Relaxed structures from a DFT study of an ordered monolayer of the phosphonic acid C11H23O3P (R-PO(OH)2 → RPO3H* + ½ H2, R = undec-10-enyl) on bare Ta(110)

They can include metastable forms, forms that only their symmetry keeps from distorting, and reference structures, such as a clean host or a free molecule. Many lattices were held, and may come from another functional. Learned potentials proposed many of the starting structures, and made any amorphous part.

A slab (22 C, 44 H, 6 O, 2 P and 20 Ta atoms), relaxed in rev-vdW-DF2 with the first 10 atoms held:
94
Lattice="6.6556 5.3786 0 -3.8032 2.6893 0 0 0 42" pbc="T T F"
Ta -1.902 1.345 1
Ta 0.951 1.345 1
Ta 0 4.034 1
Ta 2.852 4.034 1
Ta 1.902 6.723 1
Ta 0 0 3.329
Ta -0.951 2.689 3.329
Ta 1.902 2.689 3.329
Ta 0.951 5.379 3.329
Ta 3.803 5.379 3.329
Ta 0.963 1.362 5.634
Ta 0.014 4.047 5.642
Ta 1.883 6.712 5.628
Ta 4.738 6.711 5.616
Ta 2.85 4.028 5.66
Ta -0.904 2.665 7.76
Ta 6.61 5.391 7.906
Ta 3.767 5.394 8.007
Ta 1.938 2.698 8.141
Ta 0.954 5.376 8.132
O -3.613 2.812 10.082
O 2.106 2.376 10.234
O 0.843 5.361 10.232
O 3.79 5.742 10.192
H -0.541 1.423 10.454
O -1.175 2.228 10.536
P 3.967 7.165 10.744
P -0.437 5.317 11.092
H 3.293 4.755 11.227
O 3.192 3.982 11.891
H 0.284 3.27 12.021
C -0.231 4.144 12.449
C 3.569 7.223 12.5
H 2.534 6.838 12.575
H -3.149 2.922 12.741
H -1.238 3.815 12.756
H -1.122 1.469 13.342
H 1.529 5.035 13.348
H 4.469 5.425 13.314
C 4.492 6.513 13.494
C 0.538 4.67 13.666
H 0.001 5.52 14.121
H 1.22 2.691 14.209
C 0.725 3.555 14.698
C 4.063 6.815 14.931
H -0.269 3.195 15.028
H -2.555 2.532 15.097
H 3.001 6.533 15.059
H 2.545 4.302 15.595
H -0.687 1.012 15.871
C 1.541 3.966 15.921
H 4.853 5.02 15.853
C 4.904 6.118 15.999
H 1.065 4.841 16.408
H 2.152 1.958 16.455
C 1.691 2.84 16.944
H 0.686 2.513 17.275
C 4.45 6.467 17.416
H -2.212 2.19 17.535
H 3.399 6.147 17.549
H 3.524 3.564 17.832
C 2.52 3.236 18.164
H -0.308 0.847 18.427
H 5.377 4.757 18.377
C 5.31 5.853 18.519
H 2.057 4.12 18.646
H -0.659 3.926 18.734
C -1.135 4.812 19.201
H 1.664 1.79 19.527
C 4.786 6.154 19.922
H -2.012 1.868 20.031
H 3.779 5.707 20.039
H 0.704 5.509 20.107
C -0.325 5.248 20.422
H 3.044 3.487 20.838
H 0.038 0.754 20.943
H 2.074 7.257 20.922
C 5.7 5.653 21.038
H 0.12 3.245 21.107
C -0.271 4.191 21.535
H -1.295 3.982 21.896
C 5.143 5.934 22.441
H -1.743 1.63 22.544
H 1.665 4.713 22.477
H 4.184 5.389 22.549
C 0.589 4.622 22.686
C 6.082 5.511 23.53
H 2.477 7.123 23.602
C 0.136 4.925 23.905
H -0.929 4.851 24.148
H -0.133 2.046 24.334
C 0.037 0.966 24.377
H 0.806 5.256 24.701
H 0.722 0.6 25.145

A slab (22 C, 44 H, 6 O, 2 P and 20 Ta atoms), relaxed in rev-vdW-DF2 with the first 10 atoms held:
94
Lattice="6.6556 5.3786 0 -3.8032 2.6893 0 0 0 42" pbc="T T F"
Ta -1.902 1.345 1
Ta 0.951 1.345 1
Ta 0 4.034 1
Ta 2.852 4.034 1
Ta 1.902 6.723 1
Ta 0 0 3.329
Ta -0.951 2.689 3.329
Ta 1.902 2.689 3.329
Ta 0.951 5.379 3.329
Ta 3.803 5.379 3.329
Ta 2.846 4.031 5.616
Ta 1.915 6.726 5.604
Ta -1.894 1.346 5.661
Ta 0.948 1.346 5.652
Ta -0.013 4.028 5.663
Ta 1.938 2.676 7.852
Ta 1.05 5.385 7.947
Ta 6.613 5.377 7.858
Ta -0.971 2.683 8.04
Ta 3.747 5.365 8.022
O -1.322 4.168 9.834
O -0.518 1.158 9.9
O 0.992 5.24 10.102
O 3.835 5.436 10.15
H 0.286 2.306 10.736
P -0.137 4.456 10.795
P 5.141 5.79 10.858
H 1.829 6.361 10.865
O 0.421 3.094 11.363
O 2.032 7.186 11.429
H 2.754 3.625 11.893
H -2.283 2.315 12.007
C -1.804 1.382 12.342
C 3.249 2.712 12.265
H 0.422 5.722 12.673
H -0.822 1.654 12.763
H 1.499 1.611 12.926
H 3.084 5.642 12.938
C 2.423 2.029 13.354
C 3.992 6.059 13.402
H -0.813 3.869 13.776
H 4.552 5.208 13.83
H 1.548 3.886 14.009
H 3.083 7.901 14.045
C 2.059 3.016 14.463
C 3.584 7.032 14.509
H 2.986 3.416 14.919
H -2.165 2.055 15.001
H 0.244 2.024 15.089
H 1.747 6.038 15.069
C 1.169 2.42 15.552
C 2.659 6.427 15.563
H 1.673 1.548 16.01
H 3.145 5.549 16.029
H 0.307 4.302 16.18
H 5.58 5.614 16.18
C 0.796 3.423 16.643
C 2.26 7.425 16.65
H 1.72 3.811 17.115
H 3.175 7.816 17.138
H 4.215 3.772 17.237
H -1.041 2.455 17.25
C -0.117 2.844 17.722
C 5.135 4.159 17.718
H 0.373 1.966 18.184
H 1.814 5.97 18.189
H 4.258 6.04 18.33
H -0.98 4.726 18.353
C -0.49 3.847 18.813
C 4.758 5.171 18.799
H 0.434 4.232 19.287
H 5.683 5.572 19.257
H -2.329 2.88 19.422
H 2.932 4.201 19.454
C -1.399 3.258 19.89
C 3.864 4.602 19.9
H -0.911 2.377 20.343
H 4.366 3.742 20.379
H 1.547 2.439 20.547
H 2.976 6.477 20.49
C -1.756 4.251 21.005
C 3.513 5.637 20.977
H 4.436 6.071 21.399
H -0.834 4.634 21.478
H 0.163 0.636 21.724
H 1.709 4.651 21.817
C 1.158 0.966 22.055
C 2.679 5.088 22.094
C -2.305 3.482 23.335
C 3.045 5.095 23.378
H -1.323 3.789 23.709
H 4.003 5.524 23.689
H -2.991 3.023 24.051
H 2.408 4.682 24.162

A slab (22 C, 44 H, 6 O, 2 P and 20 Ta atoms), relaxed in rev-vdW-DF2 with the first 10 atoms held:
94
Lattice="6.6556 5.3786 0 -3.8032 2.6893 0 0 0 42" pbc="T T F"
Ta -1.902 1.345 1
Ta 0.951 1.345 1
Ta 0 4.034 1
Ta 2.852 4.034 1
Ta 1.902 6.723 1
Ta 0 0 3.329
Ta -0.951 2.689 3.329
Ta 1.902 2.689 3.329
Ta 0.951 5.379 3.329
Ta 3.803 5.379 3.329
Ta 0.95 1.355 5.599
Ta -0.007 4.013 5.598
Ta 2.881 4.038 5.679
Ta 1.906 6.724 5.656
Ta 4.744 6.713 5.674
Ta 0.946 5.273 7.782
Ta -0.018 0.07 7.856
Ta -0.912 2.709 8.045
Ta 1.875 2.653 7.976
Ta 3.893 5.397 8.15
O 2.984 6.902 9.659
O 2.175 2.758 10.201
O -1.148 2.912 10.225
O 1.23 5.151 10.249
O 4.396 4.868 10.34
H 1.783 4.305 10.387
P 1.766 6.631 10.586
H -0.124 1.809 10.86
P -1.752 4.12 10.97
O 0.531 1.223 11.374
H 3.424 6.789 12.237
C 2.34 6.608 12.308
H 0.156 4.289 12.359
C -0.917 4.143 12.567
H 2.223 5.574 12.679
H 5.461 5.909 12.822
H -1.021 3.117 12.972
H 2.462 3.494 13.152
C 5.504 4.912 13.287
H 4.463 4.619 13.509
C 2.381 2.477 13.582
H 1.308 2.307 13.784
H -3.082 2.511 14.313
C 2.519 7.674 14.578
H 0.449 5.231 14.663
C -0.627 5.097 14.885
H -0.769 1.655 15.126
H 2.531 6.678 15.063
H -0.721 4.079 15.313
H 2.813 4.452 15.483
C -0.809 0.649 15.591
H 4.785 5.852 15.845
C 2.743 3.438 15.925
H 1.675 3.289 16.175
H -2.702 3.457 16.6
C 0.034 0.64 16.868
H 0.85 6.178 16.939
C 3.582 3.384 17.2
H 2.814 7.707 17.338
H -0.228 2.709 17.453
H -0.324 5.071 17.661
H 3.342 5.455 17.774
C -0.353 1.702 17.898
H -1.428 1.61 18.142
C 3.204 4.451 18.225
H 2.126 4.371 18.461
H 1.551 1.644 18.928
C 0.473 1.607 19.183
H 5.094 4.385 19.281
C 4.013 4.361 19.518
H 0.306 0.615 19.649
H 0.375 3.691 19.759
H 3.828 3.377 19.993
H 3.968 6.45 20.078
C 0.163 2.7 20.206
H -0.918 2.699 20.44
C 3.685 5.472 20.514
H 2.591 5.517 20.671
H 2.04 2.468 21.255
C 0.964 2.55 21.509
H 5.464 5.168 21.71
C 4.377 5.298 21.874
H 0.691 1.603 22.01
H 1.051 4.688 22.068
H 4.019 4.368 22.355
H -2.078 2.042 22.465
C 0.764 3.699 22.452
C 4.139 6.464 22.785
C 0.267 3.608 23.688
C 3.43 6.427 23.916
H -0.032 2.646 24.113
H 0.141 4.49 24.32
H 2.972 5.498 24.27
H 3.274 7.32 24.526

A slab (22 C, 44 H, 6 O, 2 P and 20 Ta atoms), relaxed in rev-vdW-DF2 with the first 10 atoms held:
94
Lattice="-6.6556 2.6893 0 -0.9508 -5.3786 0 0 0 42" pbc="T T F"
Ta -2.852 -4.034 1
Ta -6.656 -1.345 1
Ta -3.803 -1.345 1
Ta -0.951 -1.345 1
Ta -4.754 1.345 1
Ta -4.754 -2.689 3.329
Ta -1.902 -2.689 3.329
Ta -5.705 0 3.329
Ta -2.852 0 3.329
Ta 0 0 3.329
Ta -2.854 -4.039 5.645
Ta -6.665 -1.355 5.627
Ta -4.734 1.362 5.63
Ta -3.785 -1.352 5.669
Ta -0.97 -1.351 5.675
Ta -5.672 -0.027 7.711
Ta -0.024 0.003 8.004
Ta -2.856 0.052 8.026
Ta -1.914 -2.754 8.096
Ta -4.735 -2.692 8.142
O -0.181 -0.359 10.136
O -4.779 -2.604 10.219
O -1.684 -2.451 10.193
O -2.695 -0.09 10.186
P -1.509 -0.992 10.661
H -3.863 -0.263 11.032
H -7.092 -2.398 11.21
P -5.019 -2.04 11.609
O -4.599 -0.531 11.728
O -6.518 -2.073 12.027
H -3.085 -3.096 12.462
C -1.475 -0.849 12.461
H -1.186 0.199 12.651
H -3.604 1.322 12.679
C -4.134 -3.045 12.804
H -2.511 -0.941 12.819
H -6.201 0.893 12.776
H -0.913 -2.83 13.143
C -0.55 -1.792 13.227
C -4.233 -2.62 14.274
H -3.857 -1.588 14.407
H -5.294 -2.602 14.584
C -0.455 -1.379 14.695
H -2.396 -3.626 14.809
H -6.71 2.342 14.754
H -1.469 -1.333 15.138
H -5.213 0.363 15.116
H -2.897 0.779 15.054
C -3.442 -3.576 15.17
H -6.617 -0.658 15.442
C -6.239 0.38 15.533
C -3.44 -3.198 16.65
H -3.055 -2.165 16.767
H -4.479 -3.178 17.032
C -6.19 0.774 17.008
H -1.563 -4.169 17.105
H -5.811 1.811 17.101
H -0.564 -1.894 17.415
H -2.03 0.195 17.376
C -2.599 -4.151 17.498
H -4.299 -0.175 17.461
H -5.71 -1.199 17.743
C -5.333 -0.162 17.856
C -2.567 -3.798 18.984
H -2.186 -2.765 19.111
C -5.31 0.202 19.339
H -3.599 -3.788 19.385
H -7.336 -2.076 19.394
H -4.926 1.233 19.462
H -1.138 -0.412 19.675
H -6.347 0.221 19.726
C -1.709 -4.758 19.805
H -3.428 -0.758 19.834
H -4.844 -1.796 20
C -4.479 -0.765 20.178
C -1.651 -4.428 21.296
H -1.279 -3.394 21.434
H -6.442 -2.779 21.538
H -2.67 -4.441 21.724
C -4.532 -0.477 21.684
H -4.077 0.504 21.913
H -0.247 -1.045 22.016
H -5.597 -0.391 21.976
C -7.416 -2.721 22.066
H -4.193 -2.576 22.269
C -3.883 -1.549 22.507
C -7.167 -2.349 23.496
C -2.996 -1.356 23.485
H -6.83 -1.32 23.675
H -2.656 -0.357 23.771
H -2.583 -2.196 24.05
H -6.668 1.168 24.406
C -6.341 2.204 24.538
H -7.068 -2.854 25.556

A slab (22 C, 44 H, 6 O, 2 P and 20 Ta atoms), relaxed in rev-vdW-DF2 with the first 10 atoms held:
94
Lattice="6.6556 5.3786 0 -3.8032 2.6893 0 0 0 42" pbc="T T F"
Ta -1.902 1.345 1
Ta 0.951 1.345 1
Ta 0 4.034 1
Ta 2.852 4.034 1
Ta 1.902 6.723 1
Ta 0 0 3.329
Ta -0.951 2.689 3.329
Ta 1.902 2.689 3.329
Ta 0.951 5.379 3.329
Ta 3.803 5.379 3.329
Ta 0.954 1.359 5.614
Ta -0.001 4.047 5.649
Ta 1.898 6.712 5.623
Ta 4.752 6.709 5.624
Ta 2.85 4.039 5.667
Ta 2.863 8.038 7.744
Ta -0.964 2.696 7.989
Ta 0.961 5.374 8.018
Ta 1.862 2.713 8.069
Ta 3.847 5.392 8.139
O -0.874 2.986 10.127
O 1.969 2.636 10.17
O 0.685 5.084 10.2
O 4.083 5.365 10.218
H -2.369 2.661 10.592
P -0.665 4.446 10.65
O -3.205 2.328 11.078
H 1.597 5.424 11.224
P 3.643 6.175 11.429
O 2.278 5.689 11.999
C -0.698 4.223 12.444
H -0.938 1.24 12.451
H -1.638 3.669 12.621
H 0.126 3.514 12.656
C 4.814 6.077 12.786
H 5.113 5.024 12.9
H 2.368 3.449 13.167
H 0.323 5.96 13.232
C 3.179 2.734 13.387
H -2.765 2.301 13.936
C 4.247 6.645 14.093
H 3.358 6.059 14.388
C -0.699 4.956 14.842
H 2.128 1.775 15.024
H -0.512 1.867 14.956
H 0.07 4.173 15.005
C -1.391 1.252 15.235
H 5.646 5.601 15.376
H 4.28 3.88 15.665
H 2.531 4.148 15.763
C 3.317 3.374 15.872
H -2.358 2.792 16.408
C -1.981 1.762 16.55
H 3.79 6.527 16.812
C 3.325 2.843 17.305
H 0.288 4.734 17.387
H -0.112 2.366 17.457
H 2.355 2.355 17.521
C -0.992 1.743 17.714
H -0.603 0.715 17.851
H 4.567 4.404 18.141
H 2.828 4.698 18.307
C 3.603 3.907 18.365
H -1.97 3.266 18.901
C -1.592 2.234 19.031
H 4.18 6.994 19.284
C 3.645 3.339 19.783
H 0.624 5.246 19.84
H 0.278 2.83 19.936
H 2.687 2.827 19.999
C -0.599 2.202 20.193
H -0.208 1.173 20.313
H 4.87 4.899 20.652
H 3.128 5.181 20.802
C 3.906 4.394 20.856
H -1.577 3.704 21.406
C -1.184 2.678 21.522
H -2.046 2.044 21.803
H 0.706 3.297 22.342
C 3.93 3.81 22.276
H 0.928 5.735 22.327
H 2.977 3.289 22.476
C -0.145 2.656 22.654
H 0.259 1.635 22.772
C 4.165 4.852 23.327
H 5.132 5.371 23.278
C -0.669 3.143 23.972
H -1.106 4.151 23.979
C 3.291 5.195 24.277
H 2.321 4.696 24.371
H 3.516 5.98 25.001
C -0.635 2.446 25.111
H -0.205 1.44 25.151
H -1.025 2.855 26.045

A slab (11 C, 22 H, 3 O, 1 P and 12 Ta atoms), relaxed in rev-vdW-DF2 with the first 6 atoms held:
49
Lattice="4.754 2.6893 0 -3.8032 2.6893 0 0 0 42" pbc="T T F"
Ta -1.902 1.345 1
Ta 0.951 1.345 1
Ta 0 4.034 1
Ta 0 0 3.329
Ta -0.951 2.689 3.329
Ta 1.902 2.689 3.329
Ta 0.938 1.322 5.647
Ta -1.887 1.367 5.651
Ta 0 4.033 5.662
Ta 1.905 2.687 7.732
Ta -0.935 2.709 8.098
Ta 0.952 5.371 8.122
O 1.124 5.25 10.21
O -1.052 2.84 10.256
H 0.424 2.281 10.98
P -2.396 3.011 11.007
O 1.198 1.838 11.451
H 2.695 3.704 12.161
C -2.272 2.041 12.511
H 0.337 4.542 12.754
H -1.385 2.388 13.072
C 1.223 4.743 13.386
H 0.127 0.372 13.818
H 1.387 2.697 14.039
C 1.297 3.698 14.502
H -0.843 3.664 14.848
H 2.224 3.849 15.09
C 0.092 3.725 15.44
H 0.116 1.624 15.948
H 0.051 4.703 15.959
C 0.109 2.6 16.474
H -2.021 2.661 16.88
H 1.057 2.64 17.046
C -1.07 2.645 17.447
H 3.554 3.217 17.884
H -1.037 3.599 18.009
C -1.086 1.481 18.438
H -0.105 1.422 18.946
H 1.583 4.405 18.998
C -2.188 1.598 19.491
H 2.186 2.183 19.909
H -2.022 2.522 20.078
C 2.509 3.09 20.452
H 3.532 2.877 20.819
H 0.315 1.669 21.397
C 1.608 3.331 21.624
C 0.57 2.564 21.97
H 1.839 4.221 22.227
H -0.053 2.792 22.838

A slab (11 C, 22 H, 3 O, 1 P and 12 Ta atoms), relaxed in rev-vdW-DF2 with the first 6 atoms held:
49
Lattice="4.754 2.6893 0 -3.8032 2.6893 0 0 0 42" pbc="T T F"
Ta -1.902 1.345 1
Ta 0.951 1.345 1
Ta 0 4.034 1
Ta 0 0 3.329
Ta -0.951 2.689 3.329
Ta 1.902 2.689 3.329
Ta -0.012 4.02 5.644
Ta 0.968 1.366 5.652
Ta 2.85 4.029 5.663
Ta 4.751 2.689 7.749
Ta -0.951 2.676 8.032
Ta 1.893 2.68 8.147
O -1.152 2.666 10.194
O 1.937 2.451 10.268
H -0.388 1.324 10.65
O 0.262 0.568 10.841
P 1.779 1.05 10.879
H 0.533 3.632 12.382
C -1.629 3.69 12.636
H -1.838 2.639 12.915
H 3.723 2.483 12.959
C -0.213 4.081 13.064
H 1.42 1.61 13.166
H 2.21 3.668 14.414
C 0.044 3.649 14.511
H -0.06 2.547 14.584
H -3.256 2.479 15.024
C 1.405 4.065 15.065
H -0.752 4.061 15.162
H -0.956 0.965 16.45
H 1.556 2.487 16.539
C 1.632 3.592 16.501
H -1.712 2.45 17.039
C -1.782 1.344 17.085
H 0.812 3.968 17.143
H 0.598 1.028 18.523
C 3.187 3.577 18.528
H 3.157 2.47 18.576
C -0.256 1.391 19.129
H -0.223 2.497 19.065
H 2.341 3.923 19.154
C -0.062 0.971 20.593
H 0.884 5.242 20.648
H -1.661 3.864 20.691
H -0.92 1.321 21.194
C 1.212 1.498 21.181
C 1.285 2.332 22.223
H 2.242 2.692 22.606
H 0.383 2.676 22.738

A slab (11 C, 22 H, 3 O, 1 P and 12 Ta atoms), relaxed in rev-vdW-DF2 with the first 6 atoms held:
49
Lattice="4.754 2.6893 0 -3.8032 2.6893 0 0 0 42" pbc="T T F"
Ta -1.902 1.345 1
Ta 0.951 1.345 1
Ta 0 4.034 1
Ta 0 0 3.329
Ta -0.951 2.689 3.329
Ta 1.902 2.689 3.329
Ta 0.968 1.364 5.647
Ta -1.901 1.345 5.662
Ta -0.017 4.013 5.65
Ta -3.801 2.689 7.731
Ta -0.959 2.666 8.097
Ta 1.903 2.694 8.121
O 2.081 2.571 10.208
O -1.119 2.739 10.257
P 2.067 1.258 11.005
H -0.108 1.535 10.977
O 0.567 0.943 11.44
H 0.255 4.303 12.161
C -0.784 4.16 12.51
H 2.475 3.554 12.745
H -0.813 3.21 13.074
C 2.584 2.655 13.38
H 1.587 2.454 13.814
H -0.184 0.49 14.032
C 3.593 2.939 14.495
H -1.816 2.291 14.82
H -0.049 4.71 15.094
C -1.586 1.389 15.421
H 2.22 3.81 15.926
H 0.407 2.034 15.958
C -0.531 1.74 16.471
H -1.235 3.759 16.831
H -0.28 0.836 17.059
C -0.964 2.86 17.419
H -1.891 2.556 17.942
H 1.024 3.547 17.92
C 0.103 3.229 18.448
H 3.185 2.545 18.838
H 0.388 2.327 19.024
C -0.328 4.334 19.414
H -3.078 2.306 19.847
H -1.233 4.02 19.966
C 0.773 4.702 20.42
H -0.846 1.389 20.848
H 1.055 3.813 21.013
C -0.567 0.445 21.335
C 4.139 3.058 22.668
H 0.599 4.826 23.195
H -0.916 1.222 23.279

A slab (22 C, 44 H, 6 O, 2 P and 28 Ta atoms), relaxed in rev-vdW-DF2 with the first 14 atoms held:
102
Lattice="8.5572 8.0679 0 -3.8032 2.6893 0 0 0 42" pbc="T T F"
Ta -1.902 1.345 1
Ta 0.951 1.345 1
Ta 0 4.034 1
Ta 2.852 4.034 1
Ta 1.902 6.723 1
Ta 4.754 6.723 1
Ta 3.803 9.412 1
Ta 0 0 3.329
Ta -0.951 2.689 3.329
Ta 1.902 2.689 3.329
Ta 0.951 5.379 3.329
Ta 3.803 5.379 3.329
Ta 2.852 8.068 3.329
Ta 5.705 8.068 3.329
Ta 0.001 4.035 5.63
Ta 1.894 6.711 5.621
Ta 4.762 6.736 5.635
Ta 0.941 1.336 5.666
Ta 2.845 4.024 5.683
Ta 3.82 9.438 5.65
Ta 6.643 9.4 5.65
Ta 2.848 8.097 7.745
Ta -0.94 2.672 7.77
Ta 3.82 5.402 7.929
Ta 0.938 5.363 7.964
Ta 1.866 2.656 8.147
Ta 5.686 8.041 8.111
Ta -3.787 2.704 8.157
O 0.945 5.646 10.161
O 2.168 2.877 10.275
O 3.463 5.127 10.335
O 5.54 8.091 10.268
O 4.885 10.587 10.266
H 2.515 5.504 10.396
P 3.457 3.548 10.742
H 6.442 6.822 10.879
P 4.809 9.243 11
O 3.292 8.843 11.265
H -0.935 1.257 12.023
H -1.566 2.879 12.295
H 1.962 6.523 12.347
C 3.621 3.556 12.537
C 5.53 9.382 12.643
C -1.589 1.846 12.691
H 4.884 5.314 12.658
H -0.206 5.191 12.868
C 1.129 6.937 12.942
H 2.737 4.056 12.971
H 5.474 8.372 13.091
H 4.858 10.023 13.241
H 1.048 1.729 13.672
H 0.438 3.355 13.99
C -1.07 1.805 14.131
H 3.615 6.849 14.058
C 0.361 2.301 14.325
C 1.489 6.814 14.42
H 2.91 8.44 14.353
H 7.414 8.832 14.509
H 1.459 5.749 14.727
C 2.88 7.385 14.693
H -1.747 2.397 14.779
H 4.54 4.643 15.045
H -0.859 4.864 15.43
H 5.45 7.322 15.736
C 0.806 2.194 15.785
H 2.278 3.779 15.758
H 4.751 8.923 16.001
H 0.739 1.135 16.106
C 2.214 2.715 16.063
C 3.325 7.305 16.15
H 0.086 2.74 16.426
C 4.726 7.876 16.367
H 3.3 6.25 16.489
H 2.603 7.844 16.794
H 0.958 5.327 17.236
H 7.313 7.89 17.395
C 2.615 2.586 17.533
H 4.04 4.22 17.546
H -1.962 1.416 17.655
H -1.218 4.208 17.831
C 0.194 5.845 17.847
C 5.189 7.84 17.822
C 6.582 8.438 18.021
H 1.857 3.091 18.161
H 5.185 6.795 18.189
H 4.46 8.384 18.451
H -3.151 3.113 19.057
H 2.765 5.798 19.091
C 0.566 5.727 19.333
C 7.043 8.405 19.485
H 0.517 4.657 19.618
C 1.932 6.266 19.634
C -0.133 0.886 19.672
H 7.016 7.351 19.828
H 3.619 3.564 19.951
H 6.33 8.96 20.12
C 0.199 1.876 20.506
C 2.193 7.266 20.481
H 1.23 2.224 20.599
H 3.213 7.613 20.66
H 5.197 5.072 21.041
H -0.549 2.363 21.139

A slab (22 C, 44 H, 6 O, 2 P and 28 Ta atoms), relaxed in rev-vdW-DF2 with the first 14 atoms held:
102
Lattice="-9.5081 2.6893 0 -0.9508 -5.3786 0 0 0 42" pbc="T T F"
Ta -2.852 -4.034 1
Ta -9.508 -1.345 1
Ta -6.656 -1.345 1
Ta -3.803 -1.345 1
Ta -0.951 -1.345 1
Ta -7.606 1.345 1
Ta -4.754 1.345 1
Ta -7.606 -2.689 3.329
Ta -4.754 -2.689 3.329
Ta -1.902 -2.689 3.329
Ta -8.557 0 3.329
Ta -5.705 0 3.329
Ta -2.852 0 3.329
Ta 0 0 3.329
Ta -2.875 -4.036 5.628
Ta -6.648 -1.362 5.645
Ta -0.976 -1.369 5.621
Ta -9.487 -1.328 5.62
Ta -5.705 -4.019 5.656
Ta -3.818 -1.333 5.7
Ta -7.587 1.34 5.693
Ta -0.954 -5.362 7.684
Ta -5.723 0.004 7.776
Ta -1.908 -2.767 7.926
Ta -7.604 -2.663 8.138
Ta -4.741 -2.682 8.136
Ta -8.563 -0.03 8.078
Ta -2.824 0.091 8.119
O -7.817 -3.075 10.238
O -1.863 -2.53 10.213
O -4.379 -2.394 10.245
O -2.953 -0.211 10.215
O -8.809 0.58 10.184
H -0.892 -4.647 10.255
H -0.899 -2.224 10.386
P -3.137 -1.645 10.721
P -8.138 1.786 10.908
O -10.179 -2.443 11.118
H -7.124 -0.687 11.9
H -2.427 -3.795 12.336
C -2.961 -1.695 12.507
C -7.858 1.248 12.597
H -2.009 -1.168 12.709
C -6.947 0.019 12.732
H -5.89 0.334 12.654
H -3.758 -1.081 12.959
H -8.868 1.007 12.984
C -2.925 -3.13 13.062
H -3.956 -3.51 13.166
H -7.487 2.103 13.187
H -6.254 -2.54 13.467
H -8.258 -1.049 14.066
C -7.208 -0.69 14.064
H -0.53 0.14 14.1
H -1.174 -2.77 14.275
C -6.271 -1.861 14.343
C -2.178 -3.223 14.394
H -5.237 -1.482 14.451
C -2.016 -4.664 14.88
H -7.14 0.037 14.897
H -2.062 0.242 14.979
H -4.721 0.89 15.029
H -2.689 -2.616 15.167
H -7.676 -3.033 15.508
C -6.643 -2.643 15.603
C -5.684 -3.796 15.895
H -9.031 1.286 15.918
H -4.654 -3.398 15.975
H -9.786 -1.6 16.118
C -1.265 -4.784 16.206
H -6.663 -1.954 16.471
H -4.094 -1.037 16.572
H -1.106 -1.358 16.705
C -9.63 1.839 16.67
H -1.811 -4.22 16.988
H -6.099 0.398 17.086
C -5.071 0.803 17.163
C -4.097 -0.343 17.437
H -3.066 0.051 17.517
H -8.176 -0.286 17.82
H -6.033 -3.887 18.031
C -8.965 1.728 18.041
H -7.978 2.229 18.025
H -3.523 -3.038 18.116
H -9.802 -0.203 18.511
C -8.811 0.286 18.525
H -5.495 -1.46 18.643
C -4.442 -1.121 18.713
H -9.578 2.284 18.778
C -3.56 -2.311 18.939
H -4.389 -0.443 19.585
C -8.223 0.186 19.941
C -2.839 -2.545 20.039
H -7.198 0.597 19.961
H -2.222 -3.441 20.141
H -9.2 -1.73 20.433
C -8.233 -1.211 20.484
H -8.832 0.831 20.606
H -2.844 -1.85 20.885
C -7.19 -1.852 21.019
H -6.208 -1.379 21.102
H -7.282 -2.867 21.411

A slab (22 C, 44 H, 6 O, 2 P and 28 Ta atoms), relaxed in rev-vdW-DF2 with the first 14 atoms held:
102
Lattice="8.5572 8.0679 0 -3.8032 2.6893 0 0 0 42" pbc="T T F"
Ta -1.902 1.345 1
Ta 0.951 1.345 1
Ta 0 4.034 1
Ta 2.852 4.034 1
Ta 1.902 6.723 1
Ta 4.754 6.723 1
Ta 3.803 9.412 1
Ta 0 0 3.329
Ta -0.951 2.689 3.329
Ta 1.902 2.689 3.329
Ta 0.951 5.379 3.329
Ta 3.803 5.379 3.329
Ta 2.852 8.068 3.329
Ta 5.705 8.068 3.329
Ta -0.001 4.037 5.631
Ta 1.892 6.712 5.622
Ta 4.761 6.739 5.636
Ta 6.643 9.404 5.649
Ta 0.94 1.339 5.667
Ta 2.842 4.026 5.682
Ta 3.819 9.442 5.651
Ta 2.845 8.102 7.741
Ta -0.94 2.679 7.774
Ta 3.817 5.409 7.922
Ta 0.938 5.368 7.964
Ta 5.683 8.044 8.104
Ta 0.016 0.022 8.155
Ta 1.867 2.66 8.151
O 0.952 5.663 10.161
O 2.175 2.889 10.28
O 3.47 5.144 10.337
O 5.531 8.085 10.256
O 4.884 10.584 10.264
H 2.522 5.519 10.399
P 3.464 3.564 10.743
H 6.436 6.821 10.864
P 4.803 9.237 10.99
O 3.285 8.84 11.251
H -0.943 1.25 12.004
H -1.577 2.866 12.307
H 1.962 6.585 12.373
C 3.625 3.586 12.538
H 4.851 5.369 12.62
C 5.525 9.359 12.633
C -1.596 1.825 12.684
H -0.181 5.224 12.88
C 1.112 7.004 12.941
H 2.727 4.068 12.966
H 5.473 8.341 13.065
H 4.852 9.989 13.241
H 1.048 1.741 13.661
H 0.398 3.348 13.997
C -1.072 1.761 14.12
H 3.576 7.071 14.067
C 0.347 2.289 14.32
C 1.453 6.942 14.428
H 2.804 8.629 14.361
H 7.441 8.778 14.474
C 2.818 7.574 14.702
H -1.76 2.319 14.786
H 1.459 5.888 14.769
H 4.476 4.763 15.024
H -0.87 4.91 15.432
H 2.216 3.808 15.737
H 5.385 7.604 15.745
C 0.795 2.179 15.779
H 4.639 9.18 16.039
H 0.765 1.115 16.091
C 2.185 2.747 16.057
C 3.262 7.515 16.16
H 0.058 2.697 16.424
C 4.645 8.126 16.384
H 3.269 6.461 16.501
H 2.522 8.031 16.802
H 0.923 5.447 17.21
H 7.23 8.195 17.42
C 2.586 2.651 17.529
H 3.967 4.323 17.521
H -2.09 1.692 17.726
H -1.219 4.278 17.843
C 0.153 5.948 17.828
C 5.107 8.074 17.839
H 1.817 3.149 18.149
C 6.482 8.704 18.059
H 5.13 7.021 18.184
H 4.361 8.585 18.477
H 2.734 5.957 19.009
H 0.554 0.687 19.155
C 0.545 5.844 19.308
C 6.933 8.638 19.525
H 0.517 4.774 19.596
C 1.909 6.4 19.586
C -0.255 1.138 19.747
H 6.92 7.576 19.84
H 3.6 3.67 19.936
H 6.204 9.164 20.168
C 2.182 7.379 20.453
C 0.037 2.131 20.591
H 3.203 7.735 20.611
H 1.059 2.496 20.716
H 5.197 5.16 21.05
H -0.738 2.606 21.201
